1. 2H-YCuO2 in P63/mmc: DFT (r2SCAN) heat of formation -2.59 eV per atom
2. TaPt₂ in I4/mmm: DFT (r2SCAN) heat of formation -0.81 eV per atom
3. KAl₂Sb₂O₆F in R32: DFT (r2SCAN) heat of formation -2.37 eV per atom
4. Mn₄BeGaB₄ in Pmmm: DFT (r2SCAN) heat of formation -0.30 eV per atom
5. SrAgNbO₄ in Cc: DFT (r2SCAN) heat of formation -2.53 eV per atom
6. γ''-iron mononitride: DFT (PBEsol) heat of formation -0.28 eV per atom
7. La2MnAlSi2 in P-3m1: DFT (r2SCAN) heat of formation -0.61 eV per atom
8. Cu₂Se₃ in P2/m: r2SCAN+rVV10 heat of formation -0.15 eV per atom
9. sodium nickelate in Pna2₁: hybrid DFT (HSE06) heat of formation -1.25 eV per atom
10. CeTm₂O₄ in C2/m: r2SCAN+U heat of formation -3.69 eV per atom
11. Y₄Co₅Ru in C2: DFT (r2SCAN) heat of formation -0.15 eV per atom
12. LiCuTe in F4̄3m: HSEsol heat of formation -0.64 eV per atom
13. RbSrBr₃ in Cmcm: DFT (r2SCAN) heat of formation -2.26 eV per atom
14. SrCuSb₂O₅ in P3̄: DFT (r2SCAN) heat of formation -1.75 eV per atom
15. Sc₂RhO₅ in C2/c: hybrid DFT (HSE06) heat of formation -2.56 eV per atom
16. SrCr3Ga5 in Amm2: DFT (r2SCAN) heat of formation -0.16 eV per atom